- hawleyite (cadmium sulphide), Co in an interstitial position: HSE06 (remark: a lower state may be missing; this method missed its lab check on levels) ZPL energy for hole capture by the +1 charge state 1.45 eV, Franck-Condon shift dFC for capture of a hole by a center of charge +1 0.58 eV, mean energy of the phonons coupled to hole capture by a centre of charge +1 27 meV, lower limit of the Huang-Rhys parameter for hole capture at q = +1 21.1, classical NMP hole-capture barrier (initial charge state +1) 0.34 eV, luminescence band maximum for radiative capture of a hole by the defect with charge +1 0.88 eV
- AlMe2Cl adsorbed on bare Si0.5Ge0.5(100), with buckled dimers (p(2×2)), coverage 0.82 per nm², reacted: split into AlCH3Cl (on Ge and Si) and CH3 (on Si), 1 Al-C bond opened: rev-vdW-DF2//r2SCAN+rVV10 (remark: the same calculation in r2SCAN+rVV10 missed its lab check; one random arrangement of the alloy; counts from the monomer, though the vapour can be largely dimers; other products may be lower) reactive adsorption energy relative to the gas-phase molecule (negative = exothermic) -2.05 eV
- bare TiN(100) surface, reaction CoCp(CO)2 → Co(CO)2* + C5H5* (CoCp(CO)2 = dicarbonyl(cyclopentadienyl)cobalt), 1.16 nm² cell, gas at 10 Pa: transition-state theory on optB88-vdW//r2SCAN+rVV10 (remark: r2SCAN+rVV10 missed its lab check on sticking probabilities; a higher saddle may lie on the way; a lower path may exist; the adsorbed molecule has a nearly broken bond; the product can fall back, so it assumes a further step that takes 1 s; the saddle may be that of another motion) lg(r_net / s⁻¹) per site, competing pathways excluded, T = 150 °C -11.9, lg(r_net / s⁻¹) per site, competing pathways excluded, T = 250 °C -9.6, lg(r_net / s⁻¹) per site, competing pathways excluded, T = 350 °C -8.1, lg(r_net / s⁻¹) per site, competing pathways excluded, T = 450 °C -7.0
- GaEt3 adsorbed on amorphous SiO2 with 4.1 OH per nm², coverage 0.69 per nm², intact: RPBE-D3//r2SCAN+rVV10 (remark: the same calculation in r2SCAN+rVV10 missed its lab check; one small patch, and a learned potential made the glass; the surface is metastable, as it has a lower form) energy of adsorption, negative when adsorption is favorable -0.79 eV
- single Ag adatom at a square-microfacet (A-type) step on the Co(0001) surface: RPBE distance to the nearest Co atom at the step's foot 2.69 Å, Bader partial charge at the base of the step -0.07 e, absolute Hirshfeld spin magnetic moment at the base of the step 0.01 μ_B
- diamond cubic silicon, N in an interstitial position, charge 0, Cs symmetry, atom: the defect's N, with 3 Si as neighbours: r2SCAN highest local vibrational mode (LVM) frequency with only this atom allowed to move 788 cm^-1, second-highest vibrational wavenumber from the single-atom partial Hessian (all other atoms frozen) 675 cm^-1, Einstein-oscillator wavenumber ν̃_E for one atom vibrating along its axis of smallest force constant in an otherwise rigid lattice 269 cm^-1
- bare Cu(111), reaction Et2S → C2H5S* + C2H5* (Et2S = diethyl sulfide), 0.88 nm² cell, gas at 10 Pa: transition-state theory on r2SCAN+rVV10 (remark: this method missed its lab check on sticking probabilities; a structure isn't fully relaxed; the product can fall back, so it assumes a further step that takes 1 s; with estimated vibrations) lg(r_net / s⁻¹) per site, competing pathways excluded, T = 150 °C -2.9, lg(r_net / s⁻¹) per site, competing pathways excluded, T = 250 °C -1.0, lg(r_net / s⁻¹) per site, competing pathways excluded, T = 350 °C -2.5, lg(r_net / s⁻¹) per site, competing pathways excluded, T = 450 °C -3.9
- InSe monolayer, free-standing, with one top-side Se point vacancy and one Pd atom: HSE06+rVV10 on r2SCAN+rVV10 geometries (remark: not checked against measurements) barrier to cross the sheet from its most stable binding site 2.25 eV
- amorphous indium gallium zinc oxide with an atomic ratio of In:Ga:Zn = 1:1:2, Ga atom (neighbours O at 1.85, 1.86, 1.87 and 1.90 Å; nearest metal Zn at 2.85 Å; 2.44 Å from the defect) at interstitial H (charge +1; as a hydroxyl; nearest metals Ga at 2.4 Å, Zn at 2.6 Å, Zn at 2.8 Å, Ga at 2.8 Å and In at 3.0 Å): LAK on r2SCAN geometries (remark: such values missed their lab check; a learned potential made the glass) NQCC C_Q for Ga-71 -18.3 MHz, quadrupolar asymmetry parameter ηQ 0.67
- 4H-silicon carbide, W in an interstitial position, net spin 0 μB at charge +4 and 1 μB at charge +3: HISS (remark: an unsure charge correction; such values missed their lab check) vertical emission energy for radiative electron capture at charge state +4 2.66 eV, vertical photoionisation energy for hole release from charge state +4 1.02 eV
- an isolated pair of neutral Fe and Ni atoms, lowest electronic state found, spin-unrestricted: scalar-relativistic Hartree-Fock (remark: unlike r2SCAN's) difference between the numbers of majority- and minority-spin electrons at 0.35 Å 4, difference between the numbers of majority- and minority-spin electrons at 0.5 Å 4, difference between the numbers of majority- and minority-spin electrons at 1.2 Å 4, difference between the numbers of majority- and minority-spin electrons at 1.4 Å 6, difference between the numbers of majority- and minority-spin electrons at 1.5 Å 6, difference between the numbers of majority- and minority-spin electrons at 1.6 Å 6
- adsorbate-free Ge(100) with p(2×2) dimer buckling, reaction GeCl4 → GeCl3* + Cl*, 1.28 nm² cell: HSE06-D3(BJ)//r2SCAN+rVV10 (remark: not checked against measurements) ΔE_rxn (separated reactants → adsorbed products) -2.66 eV
- indium gallium oxide (amorphous, 1 In per 1 Ga), In atom (bonded to 7 O; to 6 O without the defect; 3.91 Å from the defect) at an O vacancy (charge +2; the missing O was bonded to 3 In and 1 Ga; nearest metals Ga at 2.0 Å, In at 2.3 Å, In at 2.5 Å, In at 2.7 Å and In at 3.3 Å): HSE06 on r2SCAN geometries (remark: such values missed their lab check, which had only other elements; a learned potential made the glass) quadrupole coupling constant C_Q of ¹¹⁵In -197 MHz
- cubic indium phosphide in No. 216, vacancy on the P sublattice, net spin 1 μB at charge +2 and 0 μB at charge +1: r2SCAN (remark: one charge is never the lowest (negative U); one vibration describes it poorly; one charge would lose its carrier to a band; such barriers missed their lab check, and real ones can be far lower) ΔEb for electron capture, q = +2 (classical, from potential energy curves along the configuration coordinate) 0.45 eV, classical thermal barrier for hole capture from the 1D configuration-coordinate model, starting charge state +1 0.28 eV
- aqueous half-reaction [RuF2(OH)3(H2O)]⁻ + e⁻ ⇌ [RuF2(OH)3(H2O)]²⁻: ωB97M-V/SMD//B3LYP-D4 with no outer waters and a literature proton hydration energy (remark: this method missed its lab check; the method's mean absolute error on like measurements is 0.49 V) standard reduction potential vs. SHE -0.11 V
- aqueous equilibrium [Ce(C3H3O4)(H2O)7]²⁺ + H2O ⇌ [Ce(C3H2O4)(H2O)8]⁺ + H⁺, ligand, in any protonation state: malonate: LC-ωPBE-D3(BJ)/SMD//B3LYP-D4 with no outer waters and a literature proton hydration energy (remark: the same calculation in ωB97M-V/SMD missed its lab check; the method's mean absolute error on like measurements is 4.1 log units) pKa (25 °C) 5.9
- the gas-phase ligand exchange Rh(CH2CHCH2)3 + AlI3 → Rh(CH2CHCH2)2I + Al(CH2CHCH2)I2: transition-state theory with Eckart tunneling on PBE0-D3(BJ)//ωB97X-D3(BJ) (remark: not checked against measurements; overstated, as the saddle lies below the reactants) log10(k∞/cm³ molecule⁻¹ s⁻¹) at 100 °C -13.4, log10(k∞/cm³ molecule⁻¹ s⁻¹) at 200 °C -12.4, log10(k∞/cm³ molecule⁻¹ s⁻¹) at 300 °C -12.7, log10(k∞/cm³ molecule⁻¹ s⁻¹) at 400 °C -13.2
- glassy In2O3, O atom (neighbours In at 2.13 Å (which has 6 O), In at 2.15 Å (5 O), In at 2.18 Å (6 O), In at 2.43 Å (5 O); 3.04 Å from the defect) at an O vacancy (charge +2; the missing O was bonded to 3 In; nearest metals In at 2.1 Å, In at 2.5 Å, In at 3.3 Å, In at 3.4 Å and In at 3.5 Å), 1 eV broadening, energy scale calibrated to ZnO's measured peak: r2SCAN with a full core hole (remark: such values missed their lab check; a learned potential made the glass; includes a lasting rearrangement of the glass) oxygen K-edge XAS onset (0.25 Mb cross-section threshold) 530.91 eV, O K-edge XAS intensity-weighted average energy (IWAE, 528–548 eV) 538.14 eV, energy position of peak 1 of 3 in the O K-edge X-ray absorption near-edge structure 533.2 eV, energy of the 2nd of 3 peaks in the O K-edge XANES 538.1 eV, O K-edge XANES peak position (peak 3 of 3) 546.6 eV
- Ti(0001) with adsorbed H2 and no other surface species or termination layer, coverage 0.84 per nm², reacted: split into 2 × H (on Ti), 1 H-H bond opened: r2SCAN+rVV10 (remark: this method missed its lab check; the slab's magnetism is unchecked; the slab's magnetism is probably much exaggerated; other products may be lower) reactive adsorption energy relative to the gas-phase molecule (negative = exothermic) -2.22 eV
- Hf(NMe2)4 adsorbed on bare monoclinic WO3(001), coverage 0.92 per nm², intact: r2SCAN+rVV10 (remark: not checked against measurements; the gap nearly closes, so it's sensitive to the cell and method) energy of adsorption, negative when adsorption is favorable -2.64 eV
- gas-phase reaction MoO2Br2 + SiH3OH → MoO2(OSiH3)Br + HBr, second reactant: a molecular model of a lone silanol, in its smallest model; surface modeled: silica: transition-state theory with Eckart tunneling on CCSD(T)//ωB97X-D3(BJ) (remark: not checked against measurements; its basis overbinds saddles with such heavy atoms, so the barrier is probably too low) log10(k∞/cm³ molecule⁻¹ s⁻¹) at 100 °C -19.8, log10(k∞/cm³ molecule⁻¹ s⁻¹) at 200 °C -18.7, log10(k∞/cm³ molecule⁻¹ s⁻¹) at 300 °C -18.0, log10(k∞/cm³ molecule⁻¹ s⁻¹) at 400 °C -17.5
- surface-hydroxylated anatase TiO2(001) (4.7 OH_t/nm²), N atom (in C11H24HfN3; bonded to H, 2 C and Hf) of reacted HfCp(NMe2)3 (turned into C11H24HfN3 (with H from the slab, on O)), coverage 0.78 per nm²: r2SCAN on r2SCAN+rVV10 geometries (remark: the real surface's full reconstruction is left out; other products may be lower) Bader effective charge of nitrogen in the ground state -1.20 e, Q_Bader of N (final state, incl. core-hole charge) -1.21 e, adsorbate's uptake of Bader electrons in response to core ionisation (overstates the charge transfer) 0.08
- orthorhombic platinum silicide (PtSi) in No. 62, (001) surface plane, outer planes as cut: Pt/Pt/Si/Si at depths of 0.0/0.7/1.3/2.3 Å, axes: 5.7 × 3.6 × 6.0 Å: RPBE//rev-vdW-DF2 (remark: not checked against measurements) work function Φ 4.80 eV; vs experiment: PtSi (Pnma): work function = 4.97 eV
- gas-phase dissociative electron attachment e⁻ + SeMe(SiH3) → Se(SiH3) + CH3⁻: CCSD(T)//ωB97X-D3(BJ) (remark: not checked against measurements) thermochemical onset at 0 K 2.58 eV